Computed values

## orthorhombic ScZr4In [Cmmm]
r2SCAN results
enthalpy of formation: -0.19 eV atom⁻¹

## orthorhombic CdHfO3 (cadmium hafnate) [Pnma]
r2SCAN results
enthalpy of formation: -2.77 eV atom⁻¹

## tetragonal Cu2HgCl4 [P-42m]
r2SCAN results
enthalpy of formation: -0.64 eV atom⁻¹

## tetragonal Ba3In2 [I4/mmm]
r2SCAN results
enthalpy of formation: -0.46 eV atom⁻¹

## NbCuIn [I4mm]
r2SCAN results
enthalpy of formation: -0.01 eV atom⁻¹

## Mg2ZnIn [P4/mmm]
r2SCAN results
enthalpy of formation: -0.07 eV atom⁻¹

## rhombohedral Rb3K4NaBr8 [R-3m]
r2SCAN+rVV10 results
enthalpy of formation: -1.94 eV atom⁻¹

## monoclinic KAgZrSe3 [P2_1/m]
r2SCAN+rVV10 results
enthalpy of formation: -1.26 eV atom⁻¹

## orthorhombic SrAu2 [Imma]
r2SCAN results
enthalpy of formation: -0.79 eV atom⁻¹

## tetragonal Pt9Al2Sb [P4/mmm]
r2SCAN results
enthalpy of formation: -0.55 eV atom⁻¹

## tetragonal Sr2La4As3O2 [I4/mmm]
r2SCAN+rVV10 results
enthalpy of formation: -2.08 eV atom⁻¹

## tetragonal Y2TiIr4Ga3 [P-4m2]
r2SCAN results
enthalpy of formation: -0.84 eV atom⁻¹

## LaAu2Ge3 [I4/mmm]
r2SCAN results
enthalpy of formation: -0.46 eV atom⁻¹

## monoclinic CaPb2CdTe4 [P2/m]
r2SCAN+rVV10 results
enthalpy of formation: -0.80 eV atom⁻¹

## monoclinic Na4AgAuAs2 [C2/m]
r2SCAN results
enthalpy of formation: -0.54 eV atom⁻¹

## monoclinic Mg2Au3Al2 [C2/m]
r2SCAN results
enthalpy of formation: -0.49 eV atom⁻¹

## trigonal Cd2MnI6 [P-31m]
r2SCAN+U+rVV10 results
enthalpy of formation: -0.75 eV atom⁻¹

## tetragonal Zr8Pd3Zn [P4/mmm]
r2SCAN results
enthalpy of formation: -0.43 eV atom⁻¹

## triclinic C11H7AuIN [P-1]
r2SCAN+rVV10 results
enthalpy of formation: 0.07 eV atom⁻¹

## rhombohedral TlBa3IrO6 [R-3c]
r2SCAN results
enthalpy of formation: -2.06 eV atom⁻¹

## tetragonal ZrTi4Fe5 [P4/mmm]
r2SCAN results
enthalpy of formation: -0.15 eV atom⁻¹

## hexagonal Mg5Ag3In [P6_3/mcm]
r2SCAN results
enthalpy of formation: -0.12 eV atom⁻¹

## orthorhombic ScFeB4 [Pbam]
r2SCAN results
enthalpy of formation: -0.64 eV atom⁻¹

## tetragonal Sr2LaAg [P4mm]
r2SCAN results
enthalpy of formation: -0.09 eV atom⁻¹